[HISS] Si-I, point defect Nb_i, overall spin moment 1 μB when the defect charge is 0, 0 μB when it is -1 (remark: this method missed its lab check): transition level ε(-/0) measured from the VBM = 1.25 eV, transition level ε(-/0) measured down from the CBM = 0.17 eV [observed: Si (Fd-3m): defect level below the conduction band 0.28 eV (single crystal, for Nb, acceptor, interstitial, DLTS)]
[PBEsol on r2SCAN geometries] cobalt interstitial in amorphous SiO2, averaged over cells with only the lowest-energy site of each counted (remark: not checked against measurements; a learned potential made the glass; charge or spin leaves the guest in some cells; inside a band): transition level ε(2+/3+) measured from the VBM = -1.12 eV
[HSE06] Si2N2O [Cmc21], vacancy of N, net spin 1 μB at charge 0 and 0 μB at charge -1 (remark: the same atoms are lower as another defect): transition level ε(-/0) measured from the VBM = 3.58 eV, transition level ε(-/0) measured down from the CBM = 3.02 eV
[HSE06] HfO2 [Pca21], point defect Ti_Hf, lowest formation energy configuration for each q (remark: not checked against measurements): transition level ε(2-/-) measured from the VBM = 5.20 eV, ∂(ε(-1/-2) − E_VBM)/∂P = 32 meV/GPa, pressure derivative of the (-1/-2) level depth below the conduction-band minimum = -24 meV/GPa